DFT (r2SCAN) gives MoSi2 (001) (I4/mmm) (Si atom 2.49 Å below the outermost atom of a relaxed 15.6 Å thick C11b slab, (1×1) surface unit cell, cleaved between layers 1.33 Å apart, silicon-terminated top and bottom) an atomic displacement along the outward surface normal from the bulk-truncated position of -0.02 Å, a lateral atomic relaxation from the bulk-truncated position of 0.00 Å, a Bader charge of -0.03 e and a nearest-neighbor Si-Si distance of 2.486 Å.
RPBE//rev-vdW-DF2 predicts that CO* on the Ni-terminated δ-Ni2Si(100) surface (axes b < a < c) (remark: the same calculation in rev-vdW-DF2 missed its lab check on binding energies) has a harmonic-oscillator adsorption free energy at 10 Pa, 200 °C of -0.37 eV, a harmonic-oscillator adsorption free energy at 10 Pa, 300 °C of -0.15 eV and a harmonic-oscillator adsorption free energy at 10 Pa, 400 °C of 0.08 eV.
rev-vdW-DF2//r²SCAN+rVV10 gives the reaction Si* + F* + Hacac(g) → Si(acac)* + HF(g) at a top Si atom (originally bonded to 3 N and 1 F) on β-Si3N4(0001) with 6.0 F and 6.0 NH per nm² (1.50 nm² cell) (remark: not checked against measurements) a ligand uptake energy (negative = exothermic) of 0.62 eV.
optB88-vdW//rev-vdW-DF2 gives the reaction Rh(acac)(cod)* → Rh(cyclo[CH2CH2CHCHCH2CHCHCH])(acac)* + H* on Rh(111) precovered with 3.8 NH per nm² (1.57 nm² cell, acac: acetylacetonate, cod: 1,5-cyclooctadiene) (remark: the same calculation in rev-vdW-DF2 missed its lab check on clean surfaces' barriers; any barrier to entering the layer is left out) an ETS relative to the gas-phase reactant of -0.96 eV.
binary-encounter-Bethe (BEB) theory on Hartree-Fock orbitals with an ωB97M-V threshold gives gaseous ZnMe(GeH3) (name: (germyl)(methyl)zinc) (remark: not checked against measurements) a σ_ion (total, electron impact, 10 eV) of 0.187 Å², a σ_ion (total, electron impact, 12 eV) of 0.644 Å², a σ_ion (total, electron impact, 15 eV) of 2.20 Å², a σ_ion (total, electron impact, 20 eV) of 4.79 Å², a σ_ion (total, electron impact, 30 eV) of 8.10 Å² and a σ_ion (total, electron impact, 50 eV) of 10.4 Å².
r²SCAN+rVV10 gives a shorted capacitor of polar (Pca21) HfO2 (001) between Si-ended NiSi2(001) electrodes (8 cation planes thick, fluorite-type NiSi2 strained to fit the film, abrupt single-domain model, polarization counted from cubic fluorite) (remark: not checked against measurements; the electrode is strained by up to 6.7%; an electrode reconstructed) a bulk-normalized out-of-plane polarization at the film's midplane of 97 %.
binary-encounter-Bethe (BEB) theory on Hartree-Fock orbitals with an ωB97M-V threshold gives gaseous C2H2 (name: acetylene) a maximum of the total ionization cross section σ_ion(E) for electron collisions of 4.44 Å².
r²SCAN+rVV10 predicts that the reaction GeH4(g) → GeH3* + H* (dissociative adsorption) at two neighbouring rebonded atoms at a step's foot (bare Ge and bare Ge) on otherwise H-covered Si(001)-2×1 with rebonded SB steps (4.73 nm² cell) (remark: not checked against measurements) has an adsorption energy of the reactant before it reacts (negative values mean binding) of -0.29 eV and a ΔE_rxn from the separated reactants to the product of -2.11 eV.
transition-state theory on optB88-vdW//r²SCAN+rVV10 predicts that MoO2Cl2 adsorbed on a full inhibitor layer of hexafluoroacetylacetone (enol) (bound by Hhfac → C5HO2F6* + ½ H2; 2.8 per nm²) on bare TiN(100) surface (10 Pa gas pressure, 1.78 nm² cell) (remark: not checked against measurements; its electronic state is in doubt; with estimated vibrations) has a log10 of the equilibrium fractional coverage by the intact molecule at 400 °C, ignoring reactions of -10.0.
rev-vdW-DF2 predicts that an adlayer of Cp on Si-terminated C54-TiSi2(111) (cell cross-section 1.82 nm^2) (remark: not checked against measurements; lies above a mixture of thinner and denser layers in rev-vdW-DF2) has a mean reaction energy per adsorbate for forming the adlayer from CH4(g) and H2(g), at 2.8 nm⁻² of 5.59 eV.
DFT-PBEsol gives Mn diffusion along the coincidence interface of Cu(111) with β-Si3N4(0001) (commensurate 9:1 interface supercell, rotated 0°, Si3N4 strained -0.3%/-0.3%) (remark: the same calculation in r2SCAN missed its lab check; an idealized interface) a diffusion activation energy along [-101], including any defect formation of 1.81 eV, a diffusion activation energy along [1-21], including any defect formation of 1.81 eV, an activation energy difference relative to bulk diffusion, along the easiest direction of -0.22 eV and an Ea,gb(min) − Ea,bulk + ΔE_seg of -0.50 eV.
HSE06 on r²SCAN+rVV10 geometries predicts that a 5-layer stack of BN in Ab Ca Ab Ca Ab stacking (sites lettered from the bottom, anions in capitals) (remark: not checked against measurements) has a computed Eg of 5.7 eV.
ωB97M-V/SMD//B3LYP-D4 gives the second transition state in the aqueous oxidation of the Ga-As bond of Ga(OH)2(H2O)-AsH2 (a cluster model of GaAs) by HO2⁻ (3 further explicit waters, etchant at 1 mol/L, multistep oxidation; at this point: Ga-O forms) a Ga-As Wiberg bond order (bond to the leaving group) of 0.64, an intrinsic atomic orbital (IAO) charge on the Ga center of 1.10 e, an IAO partial charge of the leaving arsenic atom of 0.83 e and a Wiberg bond index of the forming Ga–O bond of 0.14.
PBE0-D3(BJ) predicts that the gas-phase reaction Hf(OEt)4 + HF → HfF(OEt)3 + EtOH (remark: not checked against measurements; the reactants first form a complex; the barrier from the reactants' complex may be much higher) has an enthalpy of activation at 298 K (one step, relative to separated reactants) of -44.5 kJ mol⁻¹ and an activation entropy at 298 K and 1 bar for a single step, relative to separated reactants of -167 J/(mol K).
one-shot HSE06 on r²SCAN+rVV10 orbitals and geometries predicts that a free-standing (110) film of 6 cation layers cut from tetragonal (P42/nmc) HfO2 (indexed on a 3.6 × 3.6 × 5.2 Å cell, at -3% biaxial strain, bare) (remark: not checked against measurements; it may have no barrier to the lower form; only metastable; the k-mesh can miss a band edge) has an ionization energy averaged over both surfaces of 8.72 eV, an Eea averaged over the two sides of 3.21 eV and a computed Eg (counting any surface states) of 5.5 eV.
HSE06 + Boltzmann transport with a constant mean free path gives PtAg3 (Pm-3m) (relaxed using the r2SCAN functional) (remark: not checked against measurements) a transverse orbital magnetoresistance Δρ/ρ at Bλ = 100 T nm (averaged over three axes) of 1.6 %, a transverse orbital magnetoresistance Δρ/ρ at Bλ = 1000 T nm (averaged over three axes) of 24 %, an orbital contribution to the longitudinal magnetoresistance at Bλ = 100 T nm, averaged over x, y and z of 0.20 % and an orbital contribution to the longitudinal magnetoresistance at Bλ = 1000 T nm, averaged over x, y and z of 3.1 %.
transition-state theory on rev-vdW-DF2//r²SCAN+rVV10 predicts that the reaction O-H* + MoO2Cl2 → O-MoO2Cl* + HCl on Co native oxide surface model: wurtzite CoO(0001), 5.7 OH/nm², all bridging (10 Pa gas pressure, 1.40 nm² cell) (remark: this method missed its lab check on sticking probabilities; a lower path may exist; a structure isn't fully relaxed; includes a rearrangement of the surface; other bonds change too; the adsorbed product is no minimum; this method nearly closes the oxide's gap) has a log10 of net reaction events per site per second at 150 °C, disregarding competing reactions of -3.6, a log10 of net reaction events per site per second at 250 °C, disregarding competing reactions of -0.6, a log10 of net reaction events per site per second at 350 °C, disregarding competing reactions of 1.4 and a log10 of net reaction events per site per second at 450 °C, disregarding competing reactions of 2.9.
LAK on r²SCAN geometries predicts that an In atom (with a share of the trapped electrons; neighbours O at 2.08, 2.10 and 2.10 Å; nearest metal In at 2.83 Å; 3.16 Å from the defect) at an O vacancy holding one H (charge -1; as H on metal; the missing O was bonded to 2 In and 1 Ga; nearest metals Ga at 1.7 Å, In at 2.3 Å, In at 2.4 Å, Ga at 3.1 Å and In at 3.2 Å) in amorphous indium gallium oxide with an atomic In:Ga ratio of 1:1 (remark: such values missed their lab check, which had only other elements; a learned potential made the glass; metals trap two of the electrons, and in HSE06 such forms are almost never as stable as charge +1) has a ¹¹⁵In NQCC (C_Q) of 325 MHz and an EFG asymmetry parameter η of 0.19.
DFT-PBEsol predicts that N atoms randomly occupying interstitial sites in Co (P63/mmc) (c = 3.1/100 per lattice site, FM starting guess) has an electronic density of states at the Fermi energy, N(EF) of 0.87 states/(eV atom).
r²SCAN+rVV10 predicts that Hf0.5Zr0.5O2:Mg (6.25 cat%) in the monoclinic P21/c phase with compensating V_O on 3.12% of sites (εxx = εyy = 0% referred to the polar phase's (111) plane, this phase's own lowest-energy orientation, one SQS realization, Hf15Zr15Mg2O62) (remark: not checked against measurements; the monoclinic phase is strongly distorted) has a computed Eg (counting any defect levels) of 4.4 eV.
r²SCAN+SOC + Boltzmann transport with a constant mean free path predicts that Ru2Al3 (I4/mmm) (relaxed using the r2SCAN functional) (remark: the same calculation in r2SCAN missed its lab check; so anisotropic that a polycrystal's value can lie far from the mean) has an apparent Hall density at T = 295 K based on the magnitude of the average RH of 1.93 ×10²² cm⁻³ and a Hall mobility per nanometre of carrier mean free path (T = 295 K) of 1.88 cm² V⁻¹ s⁻¹.
r²SCAN ΔSCF gives H_i in Si2N2O (Cmc21) (charge -1, atom: Si with 1 H at 1.52 Å, 1 O at 1.66 Å and 3 N at 1.77 to 1.98 Å, 1.5 Å from the defect) (remark: such values missed their lab check; the frozen core may make Si's shifts 10 to 20% too large) a Si 2p core-level binding energy shift from the defect-free crystal of -1.60 eV, an initial-state contribution to the Si 2p core-level shift relative to the perfect crystal of -1.38 eV and a screening contribution to the Si 2p binding-energy shift with respect to the pristine crystal of -0.22 eV.
DFT-PBEsol predicts that wurtzite-type GaN with scandium substituted on 25% of the cation sites (fully relaxed, one Ga36Sc12N48 SQS, uniform switching through the layered hexagonal (P6_3/mmc) structure) has a ½ΔP on switching, c-axis component of 121.5 μC/cm2.
HSE06-D3(BJ)//r²SCAN+rVV10 predicts that the etch step F2(g) → F (on 1 Mg and 1 O) + F (on 1 Mg) (F2 breaking its F-F bond) on bare (100) surface of MgO (supercell cross-section 1.41 nm²) has a computed HOMO–LUMO gap of the thin slab before the step, including surface states of 4.86 eV, a highest occupied orbital energy of the initial slab on the absolute vacuum scale of -6.12 eV, an energy of the lowest unoccupied state of the initial slab, referenced to vacuum of -1.26 eV and a computed Eg of the thin slab with adsorbed products, surface states included of 2.67 eV.
RPBE predicts that interstitial Al in ScAl (Pm-3m) (remark: the same calculation in r2SCAN missed its lab check on diffusion in compounds) has a migration energy ΔEm of 0.91 eV, a Q (formation plus migration), stoichiometric crystal at 300 °C of 3.84 eV and a migration barrier Em (reference: lowest metastable intermediate on the minimum-energy path) of 0.85 eV.
r²SCAN+rVV10//rev-vdW-DF2 gives the reaction RuI3* → RuI2* + I* on Ru/Si-terminated CsCl-type RuSi(110) (remark: the same calculation in rev-vdW-DF2 missed its lab check) a forward activation barrier from the adsorbed reactant of 0.17 eV.
DFT (r2SCAN) predicts that 4H-SiC (P63mc) at a substitutional Al doping level of 3.8×10²⁰/cm³ (0.781% of Si lattice sites) (periodic array of neutral dopants, site beside 4 C (hexagonal), at the undoped r2SCAN lattice, a competing form, moved to the site beside 4 C (quasi-cubic), site symmetry 3m) (remark: not checked against measurements) has a relative energy ΔE with respect to the lowest-energy configuration of site symmetry 3m of 0.00 eV, a ⟨dNN⟩ around Al of 1.976 Å, a shortest distance from Al to an atom in its first coordination shell of 1.974 Å, a d_max(Al–NN) of 1.976 Å and an Al displacement from the substitutional site of 0.00 Å.
r²SCAN with HSE06 band edges gives Ga_Zr in ordered Hf0.5Zr0.5O2 (Cmmm) (remark: a further charge may be stable; this method missed its lab check) a highest stable charge q of 2 e and a lowest stable charge state of -1 e.
DFT (r2SCAN) predicts that polar orthorhombic (Pca21) ZrO2 with Ge on 3.12% of the cation sites and uncompensated vacancies on 1.56% of the O sites (stress-free, one quasi-random Zr31GeO63 cell, uniform polarization reversal with the polar and spacer layers swapping roles) (remark: not checked against measurements) has an E_reversed − E_initial (dopants fixed in place) of 17.1 meV per formula unit and a ½ΔP on switching, c-axis component of 46.3 μC/cm2.
DFT (r2SCAN) gives the Al_Zn-Li_Zn complex in InGaZnO4 (P2/m) (ordered-cation model, ground-state structure for each q) (remark: not checked against measurements) an Ω_rel at q = 0 of -7.9 Å^3, a biaxial strain coefficient of the formation energy, (001) plane, tensile strain positive, charge state q = 0 of 64 meV/% and a ∂E_form/∂ε for [100] uniaxial loading with free lateral relaxation, tensile strain positive, charge 0 of 25 meV/%.
r²SCAN+rVV10 gives zinc blende GaN with B on 12.5% of the cation sites (stress-free, one quasi-random Ga42B6N48 cell) (remark: not checked against measurements) an a lattice parameter of 4.380 Å.
r²SCAN+rVV10 predicts that RuO4 adsorbed on a full inhibitor layer of bis(dimethylamino)dimethylsilane (bound by SiMe2(NMe2)2 → SiC6H17N2* + ½ H2; 1.9 per nm²) on bare (0001) face of ruthenium (simulation cell cross-section 1.57 nm²) (remark: the adsorbed precursor is ionized, so this holds only at about one per cell) has a nearest-neighbour distance from the molecule's O to inhibitor H of 2.16 Å, a height of the precursor's Ru relative to the undisturbed layer's topmost non-H atom of 0.1 Å and a net Bader charge on the adsorbed molecule of -0.82 e.